DFT results

formula  space group  system  theory  energy relative to the P1 order with 58% unlike pairs [meV/atom]
Rh8Al5Ga3  P1  P1 order with 50% unlike pairs  r2SCAN meta-GGA  -0.739
triclinic ordered FeSi₄As₁.₅P₂.₅  P1, no. 1  ordering with P1 symmetry, 47% of pairs unlike  PET-OMat-S (machine-learned potential)  5.030